{"compound": "rhombohedral Y₈SiSe₃S₃", "space_group": "#166", "method": "r²SCAN", "shortest Y–S distance [Å]": 2.74, "shortest Y–Si distance [Å]": 2.78, "shortest Y–Se distance [Å]": 2.89}
{"compound": "BaPd12Si6", "space_group": "R-3m", "method": "r²SCAN", "shortest Pd–Si distance [Å]": 2.39, "shortest Ba–Pd distance [Å]": 3.55}